Simulation summary

| crystal | symmetry | system | method | remark | result |
|---|---|---|---|---|---|
| a 5-atom Sb cluster on TiN(111), with a full layer of F in the places of the next N | - | lowest form found, unreacted with the surface | DFT-PBEsol | the same calculation in r2SCAN+rVV10 missed its lab check; an idealized termination | binding energy per atom against free atoms (positive if bound) 2.48 eV; energy to split into adsorbed clusters of 3 and 2 atoms 2.66 eV |
| ferroelectric orthorhombic HfO₂ | - | Ti–Sc complex (Ti_Hf–Sc_Hf), charge 0, spin 1/2, about C1 symmetry, nucleus: Ti with 7 O at 1.98 to 2.28 Å, part of the defect, 2.03 Å from the atom with the most spin | PBEsol on HSE06 geometries | transition-metal guests' couplings missed their lab check; a lower, rearranged state exists; much of the isotropic part may be the PAW potential's error; the electron may be partly the host's own; the orbital term is left out, and may be large | isotropic ⁴⁷Ti hyperfine coupling a 2.50 MHz |
| wurtzite-phase Ga₀.₆₇Sc₀.₃₃N (0001) layer between two grounded Ti-terminated TiB₂ (0001) contacts | - | 8 cation planes thick, ordered alloy with zigzag chains of the rarer cation, AlB2-type TiB2 strained to fit the film, single domain | LDA on r2SCAN+rVV10 geometries | not checked against measurements; the electrode is strained by up to 5.3%; an interface reacted; rough, as the potential in the film isn't linear | out-of-plane electric field in the film (negative if it opposes the polarization) 1.9 MV/cm |
| cubic Rh | Fm3̄m | (111) cleavage through a layer of interstitial H, 31.98 H per nm² or 2 per primitive cell of the plane, neutral cell, cut between atomic planes 2.19 Å apart | DFT-r2SCAN | not checked against measurements; the guests' form in the crystal is probably only metastable | change in the rigid work of separation per H atom (from the pure crystal's) -0.37 eV; peak traction (in rigid separation) 21.8 GPa; relative change in the peak traction (from the pure crystal's) -36.6 % |
| amorphous In-Ga-Zn-O (In:Ga:Zn = 1:4:1) | - | Ga atom (bonded to 4 O at 1.82 to 1.86 Å) (the 3rd highest in coupling of 3 such), defect-free, quenched sample 5 | HSE06 on r2SCAN geometries | such values missed their lab check; a learned potential made the glass | quadrupole coupling C_Q of ⁷¹Ga 11.6 MHz |
| cubic Mo | Im3̄m | substitutional Be dopant (Be_Mo) | PBEsol on r2SCAN geometries | not checked against measurements | solution energy (against bulk Be) 0.56 eV |
| amorphous Ga-Zn oxide (Ga:Zn = 1:5) | - | O atom (bonded to 4 Zn; 2.82 Å from the defect) at an O vacancy (charge +2; the missing O was bonded to 4 Zn; nearest metals Zn at 1.6 Å, Zn at 1.9 Å, Zn at 2.2 Å, Zn at 2.5 Å and Zn at 3.1 Å) | DFT-r2SCAN | such values missed their lab check; a learned potential made the glass; includes a lasting rearrangement of the glass | quadrupole coupling C_Q of ¹⁷O 3.40 MHz; field-gradient asymmetry η 0.77 |
| c-In₂O₃ | - | Mg–Al complex (Mg_In–Al_In), charge 0, spin 1/2, on the In site with 6 O at a mean 2.18 Å and the In site with 6 O at a mean 2.19 Å, about C1 symmetry, nucleus: Mg with 5 O at 2.01 to 2.28 Å, part of the defect, 2.6 Å from the atom with the most spin | r2SCAN on HSE06 geometries | a lower, rearranged state exists | quadrupole coupling eQVzz/h of ²⁵Mg -8.10 MHz; net spin on the atom (in its Voronoi cell) -0.004 electrons |
| GaN | - | Pt at an interstitial site (Ptᵢ), charge +1, spin 1/2, about C1 symmetry, nucleus: Ga with 4 N at 1.89 to 2.10 Å and 1 Pt at 2.45 Å, 2.45 Å from the atom with the most spin | PBEsol on HSE06 geometries | the isotropic part lacks core polarization | isotropic ⁶⁹Ga hyperfine coupling a -55.0 MHz; axial ⁶⁹Ga hyperfine coupling b (A∥ = a + 2b) 2.56 MHz |
| decomposition of chemisorbed or physisorbed SiH₂I₂ to surface-bound SiHI₂ and H on Si/Ti-terminated Ti₅Si₃(0001) | - | - | harmonic transition-state theory on RPBE//rev-vdW-DF2 | the program warned about an electronic state; an adsorbate has partly split; the barrier may be too low, as DFT didn't follow the whole path; it probably has a faster way to split | log10 of the forward rate constant in s⁻¹ (200 °C) 9.4; log10 of the forward rate constant in s⁻¹ (300 °C) 10.0; log10 of the forward rate constant in s⁻¹ (400 °C) 10.5 |
| MgO | - | Na–Ga complex (Na_Mg–Ga_Mg), charge -1, spin 1/2, about C2v symmetry, nucleus: O with 5 Mg at 2.03 to 2.10 Å and 1 Ga at 2.29 Å, 2.29 Å from the atom with the most spin, mean of 2 alike | DFT-HSE06 | this charge is never the stable one | principal ¹⁷O hyperfine value (smallest in size) -110 MHz; principal ¹⁷O hyperfine value (middle in size) -110 MHz; principal ¹⁷O hyperfine value (largest in size) -143 MHz; core-polarization part of the isotropic ¹⁷O hyperfine coupling 6.79 MHz |
| hydroxylated alpha-Al₂O₃ (0001) carrying 15.3 × 10¹⁴ bridging OH/cm² | - | band of the O-H stretch of weakly hydrogen-bonded OH bonded to two Al (one mode per cell) at the reacting site after the step O-H* + Hf(MeCp)2Me(OMe) → O-Hf(MeCp)2(OMe)* + CH4, 1.4 nm² cell | r2SCAN+rVV10 | the product may have lower forms | mean length of the stretching bonds 0.961 Å; Cartesian force constant between the bond's two atoms (along the bond) 48.8 eV/Å²; hydrogen-bond length from H to C 2.52 Å |
| amorphous In-Ga-Zn oxide (In:Ga:Zn = 3:2:1) | - | O atom (neighbours Ga at 1.83 Å (which has 4 O), Zn at 2.12 Å (5 O), In at 2.19 Å (5 O), Zn at 2.21 Å (5 O)), defect-free, quenched sample 8, 1 eV broadening, energy scale calibrated to ZnO's measured peak | LAK with a full core hole on r2SCAN geometries | not checked against measurements; a learned potential made the glass | peak cross-section of the O K-edge absorption (1st of 2 peaks) 1.23 Mb; peak cross-section of the O K-edge absorption (2nd of 2 peaks) 0.43 Mb |
| cubic BN | F4̄3m | boron recoil atom, bonded to 4 N, 184-atom cell at 0 K, kicked along [1 1 0.17], 28° from pointing at a bonded neighbour, on a line that passes 0.3 Å from the B atom 2.5 Å ahead | r2SCAN molecular dynamics | - | farthest excursion of the struck atom (after a recoil of 42.8 eV) 3.43 Å; farthest excursion of the struck atom (after a recoil of 46.9 eV) 3.50 Å; farthest excursion of the struck atom (after a recoil of 51.4 eV) 3.56 Å |
| amorphous In-Ga-Zn-O (In:Ga:Zn = 2:1:3) | - | O atom (bonded to 2 In and 2 Zn; 3.42 Å from the defect) at interstitial H (charge -1; as a hydroxyl; nearest metals Zn at 2.5 Å, In at 2.7 Å, Zn at 2.7 Å, Zn at 2.8 Å and In at 3.1 Å) | LAK on r2SCAN geometries | such values missed their lab check; a learned potential made the glass; metals trap two of the electrons, and in HSE06 such forms are almost never as stable as charge +1; includes a lasting rearrangement of the glass | quadrupole coupling C_Q of ¹⁷O -3.46 MHz |
| a-InZnO (In:Zn = 1:5) | - | Zn atom (bonded to 5 O; to 4 O without the defect; 2.41 Å from the defect) at interstitial H (charge +1; as a hydroxyl; nearest metals Zn at 2.4 Å, Zn at 2.4 Å, Zn at 2.5 Å, Zn at 2.8 Å and Zn at 2.8 Å) | LAK on r2SCAN geometries | such values missed their lab check; a learned potential made the glass | quadrupole coupling C_Q of ⁶⁷Zn -12.0 MHz |